Computed values

1. SnGe2O6 (space group No. 5): DFT-PBE volume 15.7 Å3/atom
2. MgPdO2 (space group No. 166): DFT-PBEsol volume 10.3 Å3/atom